1. trigonal Ag2 Ca1 S2 (P-3m1), (11-20) facet, 6.2 Å thick layer: PET-OMat-S (machine-learned potential) surface energy per unit area 0.55 J/m²
2. tetragonal Bi1 O2 Sc2 (I4/mmm), (101) facet, 10.5 Å thick layer: r²SCAN surface energy per unit area 0.96 J/m²
3. orthorhombic ordered InP0.5As0.5 (Pca2_1), (110) facet, 10.3 Å thick layer: HISS (remark: doubtful: it includes the strain energy of another functional's geometry) surface energy per unit area 0.76 J/m²
4. orthorhombic CsGaBr4 (cesium tetrabromogallate) (Pnma), (100) facet, 18.2 Å thick layer: r²SCAN surface energy per unit area 0.10 J/m²
5. tetragonal Ca1 Ga3 Rh1 (I4mm), (100) facet, 10.5 Å thick layer: optB88-vdW (remark: doubtful: it includes the strain energy of another functional's geometry) surface energy per unit area 1.03 J/m²
6. trigonal Hf6 In2 N1 (P-3m1), (0001) facet, 20.4 Å thick layer: LDA (remark: doubtful: it includes the strain energy of another functional's geometry) surface energy per unit area 1.99 J/m²
7. Ag2CdSiS2Se2 (Fmm2), (110) surface, 14.1 Å film: r2SCAN+rVV10 surface energy per unit area 0.77 J/m²
8. Nb2NiGe2 (C2/m), (100) surface, 8.6 Å film: r²SCAN surface energy per unit area 1.93 J/m²
9. NbPdGa (I4mm), (110) surface, 10.2 Å film: HSE06 (remark: doubtful: it includes the strain energy of another functional's geometry) surface energy per unit area 1.90 J/m²
10. tetragonal B2 N1 P1 (P-4m2), (100) facet, 10.1 Å thick layer: PBEsol surface energy per unit area 1.35 J/m²
11. MgPbSSe (P-6m2), (11-20) surface, 8.0 Å film: SCAN+rVV10 (remark: doubtful: it includes the strain energy of another functional's geometry) surface energy per unit area 0.38 J/m²
12. tetragonal F1 O3 Sc1 Sr2 (P4/nmm), (100) facet, 4.0 Å thick layer: PBEsol surface energy per unit area 0.74 J/m²